compound	system	functional	remark	thermochemical threshold energy at 0 K [eV]
loss of F⁻ from BF(NH$_{2}$)$_{2}$ on gas-phase electron attachment to leave neutral B(NH$_{2}$)$_{2}$	-	B2GP-PLYP-D3(BJ)//ωB97X-D3(BJ)	not checked against measurements	3.81
gas-phase dissociative electron attachment e⁻ + Al(vinyl)Cl2 → AlCl2⁻ + C2H3	-	B2GP-PLYP-D3(BJ)//ωB97X-D3(BJ)	not checked against measurements	1.67
gas-phase dissociative electron attachment e⁻ + ZrCpCl → ZrCp + Cl⁻	-	CCSD(T)//ωB97X-D3(BJ)	not checked against measurements; a ground state's spin is unsure	2.14
the gas-phase dissociative ionization e⁻ + CH3CF2CH3 → CH3CF2CH2 + H⁺ + 2 e⁻	parent molecule: 2,2-difluoropropane	B2GP-PLYP-D3(BJ)//ωB97X-D3(BJ)	this method's mean absolute error is over its lab check's limit	17.93
gas-phase ion-pair formation e⁻ + SnMeF → SnF⁺ + CH3⁻ + e⁻	-	B2GP-PLYP-D3(BJ)//ωB97X-D3(BJ)	not checked against measurements	9.63
loss of I⁻ from CHI on gas-phase electron attachment to leave neutral CH	-	B2GP-PLYP-D3(BJ)//ωB97X-D3(BJ)	not checked against measurements; a ground state's spin is unsure	-0.30
the gas-phase dissociative ionization e⁻ + P(OH)2 → P(OH) + OH⁺ + 2 e⁻	-	B2GP-PLYP-D3(BJ)//ωB97X-D3(BJ)	not checked against measurements	16.93
gas-phase dissociative electron attachment e⁻ + BMe2(CH2tBu) → BMe(CH2tBu)⁻ + CH3	-	B2GP-PLYP-D3(BJ)//ωB97X-D3(BJ)	not checked against measurements	4.10
loss of Cl⁻ from InHCl on gas-phase electron attachment to leave neutral InH	-	B2GP-PLYP-D3(BJ)//ωB97X-D3(BJ)	not checked against measurements	-0.85
the gas-phase dissociative ionization e⁻ + Ta(CF3)F4 → TaF4 + CF3⁺ + 2 e⁻	-	r²SCAN-D4//ωB97X-D3(BJ)	not checked against measurements	11.79
gas-phase dissociative ionization e⁻ + PH2Et → PHEt⁺ (rearranged) + H + 2 e⁻	-	B2GP-PLYP-D3(BJ)//ωB97X-D3(BJ)	not checked against measurements	11.32
the gas-phase dissociative electron attachment e⁻ + InBr3(C2H4) → InBr2(C2H4)⁻ + Br	-	B2GP-PLYP-D3(BJ)//ωB97X-D3(BJ)	not checked against measurements	0.16
loss of H⁻ from GaHI on gas-phase electron attachment to leave neutral GaI	-	ωB97M-V//ωB97X-D3(BJ)	not checked against measurements	0.26
the gas-phase dissociative ionization e⁻ + MgCl(NH2) → Mg(NH2) + Cl⁺ + 2 e⁻	-	CCSD(T)//ωB97X-D3(BJ)	not checked against measurements	17.76
reaction InF$_{3}$(thf)(g) + e⁻ → InF$_{3}$⁻(g) + THF(g)	thf: tetrahydrofuran	ωB97M-V//ωB97X-D3(BJ)	not checked against measurements	-1.13
the gas-phase dissociative ionization e⁻ + Cu(acac)(PF3) → Cu(PF3) + acac⁺ (rearranged) + 2 e⁻	acac: acetylacetonato	PBE0-D3(BJ)//ωB97X-D3(BJ)	not checked against measurements	12.75
electron-impact ion-pair formation from gas-phase GeCl(NH$_{2}$)$_{2}$ yielding GeCl(NH$_{2}$)⁺ and NH$_{2}$⁻	-	B2GP-PLYP-D3(BJ)//ωB97X-D3(BJ)	not checked against measurements	10.25
the gas-phase dissociative ionization e⁻ + TiCpCl3 → TiCl3⁺ + Cp + 2 e⁻	-	PBE0-D3(BJ)//ωB97X-D3(BJ)	not checked against measurements	12.06
gas-phase dissociative ionization e⁻ + Hf(MeCp)(NMe2)2 → Hf(MeCp)(NMe2)⁺ (rearranged) + NMe2 + 2 e⁻	-	PBE0-D3(BJ)//ωB97X-D3(BJ)	not checked against measurements	9.15
gas-phase ion-pair formation e⁻ + Mg(NH2)(NEt2) → Mg(NH2)⁻ + NEt2⁺ (rearranged) + e⁻	-	r²SCAN-D4//ωB97X-D3(BJ)	not checked against measurements	7.11
loss of H⁻ from SnH$_{2}$Br on gas-phase electron attachment to leave neutral SnHBr	-	PBE0-D3(BJ)//ωB97X-D3(BJ)	not checked against measurements	1.00
the gas-phase dissociative ionization e⁻ + tBu → CMe2⁺ + CH3 + 2 e⁻	parent molecule: tert-butyl radical	B2GP-PLYP-D3(BJ)//ωB97X-D3(BJ)	not checked against measurements	11.46
gas-phase dissociative ionization e⁻ + Mo(NtBu)(NH2) → Mo(NH2) + NtBu⁺ (rearranged) + 2 e⁻	-	r²SCAN-D4//ωB97X-D3(BJ)	not checked against measurements; a structure keeps a stray imaginary mode	10.47
loss of Cl⁻ from TaF$_{2}$Cl$_{3}$ on gas-phase electron attachment to leave neutral TaF$_{2}$Cl$_{2}$	-	r²SCAN-D4//ωB97X-D3(BJ)	not checked against measurements	0.58